HSE06 hybrid DFT predicts that LiTl2SbCl6 (C2/m) has a length of lattice vector a of 12.66 Å, a cell length b of 7.331 Å and a length of lattice vector c of 7.407 Å.
r2SCAN meta-GGA predicts that a neutral Zn interstitial in Ba2Pt3Zn6 (P31m) (33-atom cell) has a DOS within ~0.4 eV of EF of 0.371 states/eV per atom.
DFT (PBEsol) predicts that the Fe(Mn) defect in Mn1 O1 (R-3m, rhombohedral) (biaxial ε∥ = -3.6% on (0001), doping level 1/14) has a ΔE_sub of 0.87 eV.
r2SCAN meta-GGA gives Mo4 V1 W8 (R-3m, rhombohedral) a length of lattice vector a of 4.456 Å, a length of lattice vector c of 35.41 Å, a mass density of 15.59 g/cm³, a ⟨dNN⟩ of 2.704 Å and a shortest interatomic distance of 2.674 Å.
DFT (PBEsol) predicts that Cd1 Ni3 O7 (R-3, rhombohedral) has a mean atomic volume of 11.2 Å³/atom.
DFT (PBEsol) gives Ir1 O12 Sc6 (R-3, rhombohedral) a magnetic moment of 0.16 μB per atom.
DFT (PBEsol) predicts that Al3 Nb2 Pd1 (P6_3/mmc, hexagonal) has a bulk modulus of 168 GPa.
PET-OMat-S (machine-learned potential) gives Bi3 In2 Sb1 (P-6m2, hexagonal) a highest Gamma-point phonon wavenumber of the calculated cell of 95.18 cm⁻¹.